{"compound": "Si self-diffusion along the Σ5 (310)[001] symmetric tilt grain boundary in diamond-cubic Si", "system": "net charge 0 e", "method": "r2SCAN", "remark": "not checked against measurements", "formation energy of the Si self-interstitial [eV]": 2.87}